oxygen vacancy (V_O) in amorphous indium gallium zinc oxide with In:Ga:Zn = 3:1:1 was studied in DFT-r2SCAN (remark: a learned potential made the glass; not checked against measurements), where its standard deviation over samples of the long-range migration barrier from the deepest site, charge +2 equals 0.31 eV.
Within DFT-r2SCAN, amorphous indium gallium zinc oxide (In:Ga:Zn = 2:1:3 in atomic ratio) with interstitial hydrogen (remark: a learned potential made the glass; the activation energy is too high, to judge by measurements) is found to have a standard deviation over samples of the long-range migration barrier from the deepest site, charge +1 of 0.13 eV.
H interstitial in amorphous Ga-Zn-O (Ga:Zn = 2:1) was studied in DFT-r2SCAN (remark: a learned potential made the glass; the activation energy is too high, to judge by measurements), where its standard deviation over samples of the long-range migration barrier from the deepest site, charge +1 equals 0.11 eV.
Within DD-PBE0, oxygen vacancy in amorphous Ga–Zn–O (Ga:Zn = 1:1) (remark: a learned potential made the glass; not checked against measurements) is found to have a standard deviation over samples of the long-range migration barrier from the deepest site, charge +2 of 0.24 eV.